Computed values

When a Si dangling bond (backed by three Si) near the interface of HfO2 on Si(001) (0.6 Å into the Si from interface 1, the upper (001) face of Si against HfO2, total charge 0, reaction: Si-H + HF → Si-F + H2) is calculated with HISS (remark: one path at one site in one model; an end point may not be fully relaxed; more than one step, with one saddle converged; not checked against measurements), the energy barrier from the initial state to the transition state is 1.44 eV. We ran RPBE on a Si dangling bond (backed by two Si and one Ge, a model of the Pb1 centre) near the interface of SiO₂ on biaxially strained Si₀.₇₅Ge₀.₂₅(001) (in-plane lattice constant of Si) (1.0 Å into the Si0.75Ge0.25 from interface 1, total charge 0, reaction: Si• + H2S → Si-SH + H) (remark: one path at one site in one model; an end point may not be fully relaxed; not checked against measurements) and found that its energy barrier from the initial state to the transition state is 1.84 eV.